Simulation summary

Formula & Symmetry & Case & Functional & Remark & Result \\
\hline
the reaction RuCl2(CO)3* + Al* → RuCl(CO)3* + AlCl* on Ru(0001) & - & - & harmonic transition-state theory on RPBE//rev-vdW-DF2 & a ligand is bound by another atom than usual & log10 of the backward rate constant in s⁻¹ (300 °C, per site at unit coverages) 0.4 \\
Ti transport along the Σ11 (113)/[11̄0] symmetric tilt grain boundary in face-centred cubic Ir & - & - & DFT-r2SCAN & this method missed its lab check & energy of the substitutional Ti above the most stable state of Ti there 0.00 eV; energy of the pair of substitutional Ti and a vacancy on Ir sites above the most stable state of Ti there 1.26 eV \\
gas-phase ligand exchange between GaF₃ and SiH₂I₂ to form GaF₂I and SiH₂FI & - & - & ωB97X-D3(BJ) & - & activation entropy at 298 K and 1 bar (from separated reactants, singlet path) -163.8 J/(mol K); zero-point contribution to the activation enthalpy (from separated reactants, singlet path) 3.5 kJ/mol \\
Si dangling bond backed by two Si and one O near the SiO₂/Si₀.₇₅Ge₀.₂₅(001) interface, with the Si₀.₇₅Ge₀.₂₅ strained to Si & - & 0.7 Å into the Si0.75Ge0.25 from interface 2, total charge -1, reaction: Si-H → bare Si + H in a nearby bond & DFT-r2SCAN & one path at one site in one model; more than one step, with one saddle converged; the same calculation in HSE06 missed its lab check & energy of the transition state relative to the neutral passivated site alone and an electron at the conduction edge of Si0.75Ge0.25 3.06 eV \\
bare tetragonal SrTiO3(001), SrO-ended & - & ordered monolayer of the thiol C6H6S (R-SH → RS* + H*, R = phenyl, H* on a surface anion), molecular coverage 4.95 nm⁻², 3 per periodic cell & optB88-vdW on rev-vdW-DF2 geometries & not checked against measurements; protons moved, so the layer isn't quite the equation's product & reaction energy per molecule (from the uncoated surface and the gas, negative if favourable) -1.66 eV \\
V_O defect in the interface region of SiO₂ on GaN(11̄00) & - & layer: amorphous SiO₂, distance from interface 1: 3.9 Å, bonded atoms: 2 Si & HISS & one site in one model; the same calculation in HSE06 missed its lab check & transition level above valence band of GaN (+2/0) 1.32 eV \\
reaction Ni(CH2CHCH2)(Cp)* → Ni(Cp)* + CH2CHCH2* on Ni/Si-terminated NiSi(111) precovered with 7.8 Ni per nm² & - & simulation cell of 1.16 nm² in the surface plane & harmonic transition-state theory on r2SCAN+rVV10//rev-vdW-DF2 & the same calculation in rev-vdW-DF2 missed its lab check on clean surfaces' barriers; an adsorbed state may be short-lived; the barrier may be far too high, as the top wasn't joined to the reactant; a lower path, on which other bonds change too, may exist; no saddle, as the path falls straight to the products; may be too fast, as any rise to the separated fragments isn't counted & log10 of the forward rate constant in s⁻¹ (200 °C) 7.0; log10 of the forward rate constant in s⁻¹ (300 °C) 8.0; log10 of the forward rate constant in s⁻¹ (400 °C) 8.7 \\
interstitially incorporated Mg in amorphous Y₂O₃ & - & in the 0 charge state, mean over the most stable site of each cell & PBEsol on r2SCAN geometries & not checked against measurements; a learned potential made the glass; charge or spin leaves the guest in some cells & solution energy (against bulk Mg) 0.04 eV; solution energy (against a free Mg atom) -1.68 eV \\
rhombohedral BaTiO₃ & R3m, rhombohedral & Nᵢ center & DFT-r2SCAN & - & Bader charge of the N atom (defect charge +5) 0.83 e; Bader charge of the N atom (defect charge +3) 0.42 e; Bader charge of the N atom (defect charge +2) 0.13 e; Bader charge of the N atom (defect charge 0) -0.49 e; Bader charge of the N atom (defect charge -1) -0.80 e \\
gaseous In(C5Me5)Me2 & - & name: dimethyl(pentamethylcyclopentadienyl)indium & binary-encounter-Bethe (BEB) theory on G0W0 levels//ωB97X-D3(BJ) & not checked against measurements & electron energy at the peak of the ionization cross section 70 eV \\
wurtzite GaN & - & Beᵢ-Mg(Ga) pair, charge +1, Cs symmetry, local vibrational mode: the highest of 8 & DFT-r2SCAN & - & harmonic wavenumber 860 cm-1 \\
W-O bond breaking by H₂O₂(aq), without O-O scission, in WO₃ modeled as a WO₂(OH)-OWO₂OH cluster & - & extra explicit waters: 3, etchant: 1 M, path: new group binds to the metal first & ωB97M-V/C-PCM//B3LYP-D4 & this method missed its lab check; includes the metal's uptake of water; the metal may hold too few waters; forms with a further bridge, which can be much lower, were left out & Gibbs energy of the first transition state relative to the separated reactants (W-O forms, 25 °C) -49.0 kJ/mol; Gibbs energy of the first intermediate relative to the separated reactants (with the bond whole and a new group other than water on the metal, 25 °C) -74.6 kJ/mol; Gibbs energy of the second transition state relative to the separated reactants (H transfer, 25 °C) -40.2 kJ/mol; Gibbs energy of the second intermediate relative to the separated reactants (with the bond whole and a new group other than water on the metal, 25 °C) -77.4 kJ/mol; Gibbs energy of the third transition state relative to the separated reactants (W-O breaks and H transfer, 25 °C) -41.1 kJ/mol \\
amorphous phase of In-Ga-Zn-O with 2:1:3 cation stoichiometry & - & H atom (neighbours Zn at 1.56 Å (which has 3 O); nearest O at 2.53 and 2.81 Å) at an O vacancy holding two H (charge 0; as two H on metals; the missing O was bonded to 3 In and 1 Zn; nearest metals In at 2.0 Å, In at 2.1 Å, Zn at 2.5 Å, In at 2.6 Å and Zn at 3.2 Å) & HSE06 on r2SCAN geometries & such values missed their lab check, which had only other elements; a learned potential made the glass & quadrupole coupling C_Q of ²H 0.069 MHz; field-gradient asymmetry η 0.03 \\
anatase TiO2 & I41/amd & Sc on Ti's site, net spin 0 μB at charge +1 and 1 μB at charge 0 & DFT-r2SCAN & the same atoms are lower as another defect; the spin is unsure; may be a broken-symmetry spin state; the host itself traps this carrier about as well; this method missed its lab check & transition level above valence band (+1/0) 0.02 eV; transition level below conduction band (+1/0) 2.51 eV \\
the aqueous cleavage of the In-O bond of In(OH)2(H2O)-OIn(OH)2(H2O) (a cluster model of In2O3) by two HF & - & 3 further explicit waters, etchant at 1 mol/L, its parts already together, a path on which the metal first binds the new group & ωB97M-V/C-PCM//B3LYP-D4 & this method missed its lab check; includes the metal's uptake of water; the metal may hold too few waters; forms with a further bridge, which can be much lower, were left out & Gibbs energy of the product complex relative to the separated reactants (25 °C) -126.5 kJ/mol \\
indium gallium oxide (amorphous, 1 In per 2 Ga) & - & In atom (with a share of the trapped electrons; neighbours O at 2.18, 2.20, 2.35 and 2.49 Å; nearest metal In at 2.78 Å; 4.08 Å from the defect) at interstitial H (charge -1; as a hydroxyl; nearest metals Ga at 2.3 Å, Ga at 2.5 Å, Ga at 2.5 Å, Ga at 2.6 Å and In at 3.0 Å) & HSE06 ΔSCF on r2SCAN geometries & not checked against measurements; a learned potential made the glass; metals trap two of the electrons, and in HSE06 such forms are almost never as stable as charge +1; includes a lasting rearrangement of the glass; without the cell's charged background, about 0.2 eV higher per unit of positive charge & core-level In 3d binding-energy shift (relative to its element's mean in the defect-free film) -0.59 eV \\